* lithium selenate (Cmcm, #63), with the lattice vectors of Li2SO4: PBE average electron effective mass 0.78 m₀
* Pb2TiHfO6 (Pmm2, #25), (001)-plane biaxial strain: -3%, cell clamped out of plane: optB88-vdW (remark: doubtful) average electron effective mass 0.99 m₀
* arsenic triselenide (C2/m, #12), +2% [001] uniaxial strain: LDA average electron effective mass 0.21 m₀; vs experimental value: unstrained As2Se3 (phase not stated): electron mass 0.36 m_e
* stishovite (SiO2) (P42/mnm), at 8 GPa: r2SCAN average electron effective mass 0.45 m₀; vs experimental value: SiO2 (amorphous): electron mass 0.5 m_e (film, tunnelling effective mass, thermally grown thin oxide, Fowler-Nordheim tunnelling)
* GeSi2N4 (Pm, #6), (100)-plane biaxial strain: -2.4%: PBE average electron effective mass 0.42 m₀
* CdZn2O3 (P3m1, #156): r2SCAN average electron effective mass 0.12 m₀
* Ca3ZrHf2O9 (P4/mmm): PBEsol average electron effective mass 0.51 m₀
* BaAlBO3F2 (P-62c), +1.5% uniaxial strain along [0001]: WC average electron effective mass 0.45 m₀